Calculated properties

| crystal | space group | method | remark | result |
|---|---|---|---|---|
| RhTe | P63/mmc | vdW-DF-cx | - | E$_{f}$ -0.29 eV atom⁻¹ |
| SnGeO$_{3}$ | R$\bar{3}$ | AMSET (on r2SCAN's bands) | - | μ$_{n}$ (photodiode) 24.1 cm2/V·s; mobility μ$_{p}$ of holes in the photodiode material 91.7 cm2/V·s |
| Cs5RbIn2Bi2As2 | No. 5 | r2SCAN+rVV10 | - | bulk modulus K 14 GPa |
| Cu$_{2}$PdTe$_{3}$ | P6$_{3}$/mmc | DFT (r2SCAN) | - | shear elastic modulus 19 GPa; modulus of elasticity 52 GPa |
| ordered Sr$_{0.5}$Ca$_{0.5}$O$_{2}$ | C2/m | HSE06, on the structure from r2SCAN | - | optical dielectric constant ε$_{∞}$ calculated with HSE06 3.01 |
| Y$_{3}$Zn$_{2}$Al$_{2}$Si$_{4}$As | R3m | DFT (r2SCAN) | - | volume 20.6 Å³ per atom |
| Be$_{5}$ZnAs$_{2}$Se$_{3}$ | I$\bar{4}$m2 | TASK | - | computed difference between the minimum direct gap and the fundamental gap with the TASK functional 0.52 eV |
| Ta$_{3}$Zn$_{2}$GaC | Fd$\bar{3}$m | DFT (r2SCAN) | - | shear elastic modulus 123 GPa; modulus of elasticity 306 GPa |
| YGe$_{3}$ | Cmcm | DFT (r2SCAN) | - | shear elastic modulus 58 GPa; modulus of elasticity 140 GPa |
| NaTl$_{2}$BiF$_{6}$ | C2/c | DFT (r2SCAN) | - | bulk modulus K 31 GPa |
| CoGaV$_{3}$Se$_{8}$ | R3m | hybrid DFT (HSE06) | - | computed direct band gap 1.36 eV |
| Rb$_{2}$SnTe$_{4}$(001) surface | P2$_{1}$/m | r2SCAN+rVV10 | - | surface energy σ 0.15 J m-2 |
| ordered BaHf$_{0.875}$Ti$_{0.125}$O$_{3}$ | Pm$\bar{3}$m | DFT (r2SCAN) | without LO-TO splitting | top zone-centre optical mode 826 cm-1 |
| Sc2GaGeO2 | P-4m2 | DFT (PBEsol) | - | E$_{f}$ -2.15 eV atom⁻¹ |
| BaSr$_{2}$Hf$_{6}$N$_{9}$ | P$\bar{3}$m1 | r2SCAN, from the optical spectrum | - | Drude plasma frequency 4.65 eV |
| LiMg$_{11}$HgAu$_{5}$Al$_{6}$O$_{24}$ | P$\bar{1}$ | r2SCAN+rVV10 | - | total magnetic moment per atom 0.00 μB per atom |